Computed values

[r2SCAN+rVV10 shifted to the HSE06 gap] hexagonal KLaSe₂ (P6₃/mmc, hexagonal): index of refraction at 589 nm for light polarized perpendicular to the c-axis = 2.44, refractive index nc at 589 nm = 2.29
[r2SCAN shifted to the HSE06 gap] orthorhombic CuO₆Ta₂: index of refraction for a-polarized light (589 nm) = 2.23, index of refraction along b at a wavelength of 589 nm = 2.23, refractive index nc at 589 nm = 2.12
[r2SCAN+rVV10 shifted to the HSE06 gap] monoclinic C₁₆H₁₆ClNO₄ (Cc, monoclinic): n(589 nm) at 13° from the a axis = 1.63, refractive index (589 nm, 34° from c) = 1.84, index of refraction along b at a wavelength of 589 nm = 1.95
[r2SCAN+U shifted to the HSE06 gap] orthorhombic CK₃NiO₇P (Pmmn, orthorhombic): index of refraction for a-polarized light (589 nm) = 1.62, index of refraction along b at a wavelength of 589 nm = 1.58, refractive index nc at 589 nm = 1.65
[r2SCAN+U+rVV10 shifted to the HSE06 gap] CsMnMoCl6 (P312): index of refraction at 589 nm for light polarized perpendicular to the c-axis = 1.77, refractive index nc at 589 nm = 1.76
[r2SCAN+rVV10 shifted to the HSE06 gap] monoclinic C₂H₄N₄O₂S₂ (P2₁/c, monoclinic): index of refraction along b at a wavelength of 589 nm = 1.80, n(589 nm) at 26° from the a axis = 1.82, refractive index (589 nm, 13° from c) = 1.92
[r2SCAN shifted to the HSE06 gap] monoclinic Li₂O₄SnZn (Pc, monoclinic): index of refraction at 589 nm for light polarized perpendicular to the ab-plane = 1.84, index of refraction along b at a wavelength of 589 nm = 1.87, index of refraction for a-polarized light (589 nm) = 1.87
[r2SCAN+rVV10 shifted to the HSE06 gap] trigonal Cl₆IrKLi (P-31c, trigonal): index of refraction at 589 nm for light polarized perpendicular to the c-axis = 1.61, refractive index nc at 589 nm = 1.89
[r2SCAN+U shifted to the HSE06 gap] BaV2F7 (P21/c): refractive index (589 nm, 4° from c) = 0.93, index of refraction along b at a wavelength of 589 nm = 1.24, n (λ = 589 nm, E nearly ⊥ bc) = 1.41
[r2SCAN+rVV10 shifted to the HSE06 gap] trigonal Br₆PbRbSc (P-31c, trigonal): index of refraction at 589 nm for light polarized perpendicular to the c-axis = 1.97, refractive index nc at 589 nm = 1.89
[r2SCAN shifted to the HSE06 gap] Ca7NbSi2N9 (P21/m): refractive index (589 nm, 21° from c) = 2.31, n(589 nm) at 19° from the a axis = 2.37, index of refraction along b at a wavelength of 589 nm = 2.41
[r2SCAN+rVV10 shifted to the HSE06 gap] monoclinic ordered Cs₁.₅Li₀.₅PuSe₃ (C2/m, monoclinic): index of refraction along b at a wavelength of 589 nm = 2.55, n(589 nm) at 5° from the a axis = 2.55, index of refraction at 589 nm almost perpendicular to the ab-plane = 2.45
[r2SCAN+U shifted to the HSE06 gap] triclinic CoMoO₃(SeO₃)·H₂O (P-1, triclinic): n(589 nm) at 45° from the a axis = 2.01, refractive index (589 nm, 51° from c) = 2.18, RI at 589 nm (vibration direction 40° from b) = 2.27
[r2SCAN shifted to the HSE06 gap] alpha-OsP₄: refractive index (589 nm, 23° from c) = 4.06, n(589 nm) at 32° from the a axis = 4.25, index of refraction along b at a wavelength of 589 nm = 4.36
[r2SCAN shifted to the HSE06 gap] HgSnGeO5 (C2/c): refractive index (589 nm, 26° from c) = 1.95, n(589 nm) at 52° from the a axis = 1.99, index of refraction along b at a wavelength of 589 nm = 2.08
[r2SCAN+rVV10 shifted to the HSE06 gap] orthorhombic DyI₂S₂Sm (Pmm2, orthorhombic): index of refraction for a-polarized light (589 nm) = 2.36, index of refraction along b at a wavelength of 589 nm = 2.28, refractive index nc at 589 nm = 2.23
[r2SCAN shifted to the HSE06 gap + spin-orbit coupling] tetragonal At₄CuIn (I-4, tetragonal): index of refraction at 589 nm for light polarized perpendicular to the c-axis = 3.00, refractive index nc at 589 nm = 3.15
[r2SCAN+rVV10 shifted to the HSE06 gap] rhombohedral Br₈CaRb₃Tl₃ (R-3m, rhombohedral): index of refraction at 589 nm for light polarized perpendicular to the c-axis = 1.85, refractive index nc at 589 nm = 1.82
[r2SCAN+rVV10 shifted to the HSE06 gap] monoclinic Cl₅LiPuTl (C2/c, monoclinic): refractive index (589 nm, 13° from c) = 1.72, n(589 nm) at 34° from the a axis = 1.76, index of refraction along b at a wavelength of 589 nm = 1.76
[r2SCAN+rVV10 shifted to the HSE06 gap] monoclinic RuSe₂ (P2₁/m, monoclinic): refractive index (589 nm, 7° from c) = 3.20, index of refraction along b at a wavelength of 589 nm = 4.26, n (λ = 589 nm, E nearly ⊥ bc) = 4.30
[r2SCAN shifted to the HSE06 gap] tetragonal O₄SnTi (I4₁md, tetragonal): index of refraction at 589 nm for light polarized perpendicular to the c-axis = 2.20, refractive index nc at 589 nm = 2.35
[r2SCAN shifted to the HSE06 gap] monoclinic O₆RhSrY₂ (P2₁/c, monoclinic): refractive index (589 nm, 58° from c) = 1.89, index of refraction along b at a wavelength of 589 nm = 2.15, n(589 nm) at 24° from the a axis = 2.41
[r2SCAN shifted to the HSE06 gap] Cs2Pu3RuO12 (C2/m): index of refraction at 589 nm almost perpendicular to the ab-plane = 2.64, index of refraction along b at a wavelength of 589 nm = 2.90, n(589 nm) at 6° from the a axis = 2.95
[r2SCAN+U+rVV10 shifted to the HSE06 gap] rozenite (FeSO₄·4H₂O): refractive index n at 589 nm for polarisation normal to (100) = 1.57, refractive index nc at 589 nm = 1.59, index of refraction along b at a wavelength of 589 nm = 1.59; vs observed: refractive index = 1.533 (at 589 nm)